Simulation summary

SnPbCSi (Pm, monoclinic), superlattice with 4/4 periodicity by DFT (r2SCAN) -> Sn–neighbour distance averaged over the 4 closest atoms 2.420 angstrom, Pb–neighbour distance averaged over the 4 closest atoms 2.497 angstrom